DFT results

1. bare (0001) face of ruthenium, bis(cyclopentadienyl)dimethylhafnium adsorbed on a full inhibitor layer of trimethoxy(propyl)silane (bound by Si(nPr)(OMe)3 → SiC6H15O3* + ½ H2; 1.9 per nm²), in-plane cell area 1.57 nm²: transition-state theory on optB88-vdW//r2SCAN+rVV10 (remark: not checked against measurements; with estimated vibrations) Arrhenius parameter Ea of molecular desorption at 250 °C 0.73 eV, log10 of the rate coefficient for molecular desorption in s⁻¹ at 150 °C 9.1, log10 of the rate coefficient for molecular desorption in s⁻¹ at 250 °C 10.8, log10 of the rate coefficient for molecular desorption in s⁻¹ at 350 °C 11.9
2. a-Si3N4 with 4.3 NH2/nm² and 4.3 NH/nm², Si(NCO)4 adsorbed, in-plane cell area 1.16 nm²: transition-state theory on optB88-vdW//r2SCAN+rVV10 (remark: not checked against measurements; one patch of a glass that a learned potential made; the slab has a lower form) Arrhenius parameter Ea of molecular desorption at 250 °C 0.96 eV, log10 of the rate coefficient for molecular desorption in s⁻¹ at 150 °C 8.0, log10 of the rate coefficient for molecular desorption in s⁻¹ at 250 °C 10.2, log10 of the rate coefficient for molecular desorption in s⁻¹ at 350 °C 11.7, log10 of the rate coefficient for molecular desorption in s⁻¹ at 450 °C 12.7
3. clean TiN(100), tricarbonyl(cycloheptatriene)molybdenum adsorbed on a full inhibitor layer of trimethoxy(propyl)silane (bound by Si(nPr)(OMe)3 → SiC5H13O2* + CH3O*; 1.7 per nm²), less one molecule per cell,, in-plane cell area 1.78 nm²: transition-state theory on rev-vdW-DF2//r2SCAN+rVV10 (remark: not checked against measurements; with estimated vibrations) Arrhenius parameter Ea of molecular desorption at 250 °C 1.42 eV, log10 of the rate coefficient for molecular desorption in s⁻¹ at 150 °C 3.3, log10 of the rate coefficient for molecular desorption in s⁻¹ at 250 °C 6.5, log10 of the rate coefficient for molecular desorption in s⁻¹ at 350 °C 8.7
4. disordered RuO2 layer on Ru(0001), with 3.8 OH per nm² (a model of ruthenium's native oxide), tricarbonyl(trimethylenemethane)ruthenium adsorbed on a full inhibitor layer of butylphosphonic acid (bound by BuPO3H2 + OH* → PC4H10O3* + H2O; 3.8 per nm²), less one molecule per cell,, 1.57 nm² cell: transition-state theory on optB88-vdW//r2SCAN+rVV10 (remark: not checked against measurements; its electronic state is in doubt; one patch of a glass that a learned potential made; the reference layer relaxed to a lower form; with estimated vibrations) Arrhenius parameter Ea of molecular desorption at 250 °C 0.66 eV, log10 of the rate coefficient for molecular desorption in s⁻¹ at 150 °C 9.6, log10 of the rate coefficient for molecular desorption in s⁻¹ at 250 °C 11.2, log10 of the rate coefficient for molecular desorption in s⁻¹ at 350 °C 12.2
5. clean TiC(100), bis(ethylcyclopentadienyl)ruthenium adsorbed, in-plane cell area 1.21 nm²: transition-state theory on r2SCAN+rVV10 (remark: not checked against measurements) Arrhenius parameter Ea of molecular desorption at 250 °C 0.91 eV, lg(A/s⁻¹) for desorption of the undissociated molecule, T = 250 °C 17.8, log10 of the rate coefficient for molecular desorption in s⁻¹ at 150 °C 7.0, log10 of the rate coefficient for molecular desorption in s⁻¹ at 250 °C 9.1, log10 of the rate coefficient for molecular desorption in s⁻¹ at 350 °C 10.5, log10 of the rate coefficient for molecular desorption in s⁻¹ at 450 °C 11.5
6. a-HfO2 slab with 6.7 surface OH per nm², (cyclopentadienyl)trimethoxohafnium adsorbed on a full inhibitor layer of butanethiol (bound by BuSH + OH* → C4H9S* + H2O; 3.3 per nm²), less one molecule per cell,, in-plane cell area 1.19 nm²: transition-state theory on rev-vdW-DF2//r2SCAN+rVV10 (remark: not checked against measurements; one patch of a glass that a learned potential made; with estimated vibrations) Arrhenius parameter Ea of molecular desorption at 250 °C 1.23 eV, log10 of the rate coefficient for molecular desorption in s⁻¹ at 150 °C 7.1, log10 of the rate coefficient for molecular desorption in s⁻¹ at 250 °C 9.9, log10 of the rate coefficient for molecular desorption in s⁻¹ at 350 °C 11.8
7. bare W(110), MoCl5 adsorbed on a full inhibitor layer of benzenethiol (bound by PhSH → C6H5S* + ½ H2; 2.0 per nm²), less one molecule per cell,, 1.48 nm² cell: transition-state theory on optB88-vdW//r2SCAN+rVV10 (remark: not checked against measurements; with estimated vibrations) Arrhenius parameter Ea of molecular desorption at 400 °C 6.25 eV, log10 of the rate coefficient for molecular desorption in s⁻¹ at 250 °C -41.5, log10 of the rate coefficient for molecular desorption in s⁻¹ at 400 °C -28.1, log10 of the rate coefficient for molecular desorption in s⁻¹ at 550 °C -19.6
8. bare amorphous Al2O3 substrate, bis(cyclopentadienyl)ruthenium adsorbed, in-plane cell area 1.11 nm²: transition-state theory on r2SCAN+rVV10 (remark: includes a rearrangement of the surface; one patch of a glass that a learned potential made) Arrhenius parameter Ea of molecular desorption at 250 °C 1.08 eV, lg(A/s⁻¹) for desorption of the undissociated molecule, T = 250 °C 17.2, log10 of the rate coefficient for molecular desorption in s⁻¹ at 150 °C 4.3, log10 of the rate coefficient for molecular desorption in s⁻¹ at 250 °C 6.8, log10 of the rate coefficient for molecular desorption in s⁻¹ at 350 °C 8.5, log10 of the rate coefficient for molecular desorption in s⁻¹ at 450 °C 9.6
9. distorted bare cubic TaN(100) surface, trimethoxy(propyl)silane adsorbed, in-plane cell area 1.54 nm²: transition-state theory on optB88-vdW//r2SCAN+rVV10 (remark: not checked against measurements; a structure isn't fully relaxed; its electronic state is in doubt; the ideal slab's distortion is peculiar to this cell) Arrhenius parameter Ea of molecular desorption at 250 °C 2.94 eV, log10 of the rate coefficient for molecular desorption in s⁻¹ at 150 °C -13.2, log10 of the rate coefficient for molecular desorption in s⁻¹ at 250 °C -6.5, log10 of the rate coefficient for molecular desorption in s⁻¹ at 350 °C -1.9, log10 of the rate coefficient for molecular desorption in s⁻¹ at 450 °C 1.3
10. bare Mo(110), MoF6 adsorbed on a full inhibitor layer of aniline (bound by aniline → C6H6N* + ½ H2; 2.6 per nm²), 1.54 nm² cell: transition-state theory on rev-vdW-DF2//r2SCAN+rVV10 (remark: not checked against measurements; each molecule is taken to wait as the bound ion; the adsorbed precursor is ionized, so this holds only at about one per cell; with estimated vibrations) Arrhenius parameter Ea of molecular desorption at 400 °C 1.57 eV, log10 of the rate coefficient for molecular desorption in s⁻¹ at 250 °C 0.2, log10 of the rate coefficient for molecular desorption in s⁻¹ at 400 °C 3.6, log10 of the rate coefficient for molecular desorption in s⁻¹ at 550 °C 5.7
11. bare (111) face of iridium, MoO2Cl2 adsorbed on a full inhibitor layer of aniline (bound by aniline → aniline*; 1.3 per nm²), in-plane cell area 1.59 nm²: transition-state theory on optB88-vdW//r2SCAN+rVV10 (remark: not checked against measurements; with estimated vibrations) Arrhenius parameter Ea of molecular desorption at 400 °C 2.26 eV, log10 of the rate coefficient for molecular desorption in s⁻¹ at 250 °C -3.9, log10 of the rate coefficient for molecular desorption in s⁻¹ at 400 °C 1.0, log10 of the rate coefficient for molecular desorption in s⁻¹ at 550 °C 4.1
12. bare (110) face of copper, MoO2Cl2 adsorbed on a full inhibitor layer of aniline (bound by aniline → C6H6N* + ½ H2; 3.7 per nm²), in-plane cell area 1.08 nm²: transition-state theory on rev-vdW-DF2//r2SCAN+rVV10 (remark: not checked against measurements; it binds more strongly between the inhibitors; rates may be too high at low temperature; with estimated vibrations) Arrhenius parameter Ea of molecular desorption at 400 °C 0.45 eV, log10 of the rate coefficient for molecular desorption in s⁻¹ at 250 °C 12.1, log10 of the rate coefficient for molecular desorption in s⁻¹ at 400 °C 13.1
13. native oxide of molybdenum, modeled as amorphous MoO3 with 4.1 OH per nm², H2 adsorbed on a full inhibitor layer of aniline (bound by aniline + OH* → C6H6N* + H2O; 2.7 per nm²), in-plane cell area 1.46 nm²: transition-state theory on optB88-vdW//r2SCAN+rVV10 (remark: r2SCAN+rVV10 missed its lab check on layers' densities and losses; one patch of a glass that a learned potential made) Arrhenius parameter Ea of molecular desorption at 250 °C 0.00 eV, log10 of the rate coefficient for molecular desorption in s⁻¹ at 150 °C 12.1, log10 of the rate coefficient for molecular desorption in s⁻¹ at 250 °C 12.1, log10 of the rate coefficient for molecular desorption in s⁻¹ at 350 °C 12.1, log10 of the rate coefficient for molecular desorption in s⁻¹ at 450 °C 12.0
14. bare Co(0001), MoCl5 adsorbed on a full inhibitor layer of butylphosphonic acid (bound by BuPO3H2 → PC4H10O3* + ½ H2; 5.4 per nm²), less one molecule per cell,, 1.47 nm² cell: transition-state theory on r2SCAN+rVV10 (remark: not checked against measurements; each molecule is taken to wait as the bound ion; it binds more strongly between the inhibitors; the adsorbed precursor is ionized, so this holds only at about one per cell; with estimated vibrations) Arrhenius parameter Ea of molecular desorption at 400 °C 1.34 eV, lg(A/s⁻¹) for desorption of the undissociated molecule, T = 400 °C 16.8, log10 of the rate coefficient for molecular desorption in s⁻¹ at 250 °C 3.9, log10 of the rate coefficient for molecular desorption in s⁻¹ at 400 °C 6.8, log10 of the rate coefficient for molecular desorption in s⁻¹ at 550 °C 8.6
15. Si0.5Ge0.5(100) surface in which each Si–Ge dimer has OH on Si and H on Ge, with the OH alternating between the two sides of the row, MoO2Cl2 adsorbed on a full inhibitor layer of (dimethylamino)trimethylsilane (bound by SiMe3(NMe2) + H* → SiC3H9* + C2H7N; 3.3 per nm²), less one molecule per cell,, in-plane cell area 1.22 nm²: transition-state theory on HSE06-D3(BJ)//r2SCAN+rVV10 (remark: not checked against measurements; one random arrangement of the alloy; with estimated vibrations) Arrhenius parameter Ea of molecular desorption at 400 °C 0.93 eV, log10 of the rate coefficient for molecular desorption in s⁻¹ at 250 °C 8.9, log10 of the rate coefficient for molecular desorption in s⁻¹ at 400 °C 10.9, log10 of the rate coefficient for molecular desorption in s⁻¹ at 550 °C 12.2
16. Cu2O(100) with 5.6 bridging OH per nm² (a model of copper's native oxide), HfCl4 adsorbed on a full inhibitor layer of bis(dimethylamino)dimethylsilane (bound by SiMe2(NMe2)2 + H* → SiC4H12N* + C2H7N; 1.4 per nm²), less one molecule per cell,, 1.43 nm² cell: transition-state theory on optB88-vdW//r2SCAN+rVV10 (remark: not checked against measurements; with estimated vibrations) Arrhenius parameter Ea of molecular desorption at 250 °C 1.61 eV, log10 of the rate coefficient for molecular desorption in s⁻¹ at 150 °C -2.2, log10 of the rate coefficient for molecular desorption in s⁻¹ at 250 °C 1.5, log10 of the rate coefficient for molecular desorption in s⁻¹ at 350 °C 4.0
17. hydroxylated monoclinic ZrO2(-111), with 4.5 bridging OH per nm², carrying the product of Ru(chd)(CO)3 → Ru(chd)(CO)2* + CO, H2 adsorbed, 1.33 nm² cell: transition-state theory on optB88-vdW//r2SCAN+rVV10 (remark: not checked against measurements) Arrhenius parameter Ea of molecular desorption at 250 °C 0.04 eV, log10 of the rate coefficient for molecular desorption in s⁻¹ at 150 °C 12.7, log10 of the rate coefficient for molecular desorption in s⁻¹ at 250 °C 12.8, log10 of the rate coefficient for molecular desorption in s⁻¹ at 350 °C 12.8, log10 of the rate coefficient for molecular desorption in s⁻¹ at 450 °C 12.9
18. a-SiO2 slab with 4.1 surface OH per nm², tricarbonyl(trimethylenemethane)ruthenium adsorbed on a full inhibitor layer of (dimethylamino)dimethyl(3,3,3-trifluoropropyl)silane (bound by SiMe2(C2H4CF3)(NMe2) + H* → SiC5H10F3* + C2H7N; 2.1 per nm²), in-plane cell area 1.45 nm²: transition-state theory on optB88-vdW//r2SCAN+rVV10 (remark: not checked against measurements; one patch of a glass that a learned potential made; the slab has a lower form; with estimated vibrations) Arrhenius parameter Ea of molecular desorption at 250 °C 0.73 eV, log10 of the rate coefficient for molecular desorption in s⁻¹ at 150 °C 8.9, log10 of the rate coefficient for molecular desorption in s⁻¹ at 250 °C 10.5, log10 of the rate coefficient for molecular desorption in s⁻¹ at 350 °C 11.7
19. pristine tetragonal W2N(001) adopting the β-Mo2N structure, bis(ethylcyclopentadienyl)ruthenium adsorbed, in-plane cell area 1.46 nm²: transition-state theory on rev-vdW-DF2//r2SCAN+rVV10 (remark: not checked against measurements; crowded by its periodic images; its electronic state is in doubt; the adsorbed molecule has a nearly broken bond; the slab has a lower form) Arrhenius parameter Ea of molecular desorption at 250 °C 3.79 eV, log10 of the rate coefficient for molecular desorption in s⁻¹ at 150 °C -25.4, log10 of the rate coefficient for molecular desorption in s⁻¹ at 250 °C -16.8, log10 of the rate coefficient for molecular desorption in s⁻¹ at 350 °C -10.9, log10 of the rate coefficient for molecular desorption in s⁻¹ at 450 °C -6.7
20. a-Ta2O5 (4.7 OH nm⁻²) bearing O-Mo(C6H6)(C6H6·H)* from O-H* + Mo(C6H6)2 → O-Mo(C6H6)(C6H6·H)*, H2 adsorbed, in-plane cell area 1.27 nm²: transition-state theory on ωB97M-V//r2SCAN+rVV10 (remark: not checked against measurements; one patch of a glass that a learned potential made; the slab has a lower form) Arrhenius parameter Ea of molecular desorption at 250 °C 0.00 eV, log10 of the rate coefficient for molecular desorption in s⁻¹ at 150 °C 12.5, log10 of the rate coefficient for molecular desorption in s⁻¹ at 250 °C 12.5, log10 of the rate coefficient for molecular desorption in s⁻¹ at 350 °C 12.5, log10 of the rate coefficient for molecular desorption in s⁻¹ at 450 °C 12.5
21. bare (111) face of rhodium, MoO2Cl2 adsorbed on a full inhibitor layer of butanethiol (bound by BuSH → C4H9S* + ½ H2; 7.0 per nm²), less one molecule per cell,, in-plane cell area 0.99 nm²: transition-state theory on r2SCAN+rVV10 (remark: not checked against measurements; r2SCAN+rVV10's magnetism here may be an artefact; the reference layer relaxed to a lower form; with estimated vibrations) Arrhenius parameter Ea of molecular desorption at 400 °C 0.55 eV, lg(A/s⁻¹) for desorption of the undissociated molecule, T = 400 °C 16.4, log10 of the rate coefficient for molecular desorption in s⁻¹ at 250 °C 11.1, log10 of the rate coefficient for molecular desorption in s⁻¹ at 400 °C 12.3, log10 of the rate coefficient for molecular desorption in s⁻¹ at 550 °C 13.0
22. Si(100)-(2×1), with one NH2 and one H on each dimer, and every NH2 on the same side of the row, tricarbonyl(trimethylenemethane)ruthenium adsorbed on a full inhibitor layer of butanethiol (bound by BuSH + NH2* → C4H9S* + NH3; 3.4 per nm²), less one molecule per cell,, 1.18 nm² cell: transition-state theory on HSE06-D3(BJ)//r2SCAN+rVV10 (remark: not checked against measurements; with estimated vibrations) Arrhenius parameter Ea of molecular desorption at 250 °C 0.48 eV, log10 of the rate coefficient for molecular desorption in s⁻¹ at 150 °C 11.8, log10 of the rate coefficient for molecular desorption in s⁻¹ at 250 °C 12.9
23. bare (110) face of tantalum, MoF6 adsorbed, in-plane cell area 1.23 nm²: transition-state theory on r2SCAN+rVV10 (remark: the adsorbed molecule has a nearly broken bond) Arrhenius parameter Ea of molecular desorption at 250 °C 4.20 eV, lg(A/s⁻¹) for desorption of the undissociated molecule, T = 250 °C 15.5, log10 of the rate coefficient for molecular desorption in s⁻¹ at 150 °C -34.6, log10 of the rate coefficient for molecular desorption in s⁻¹ at 250 °C -25.0, log10 of the rate coefficient for molecular desorption in s⁻¹ at 350 °C -18.5, log10 of the rate coefficient for molecular desorption in s⁻¹ at 450 °C -13.9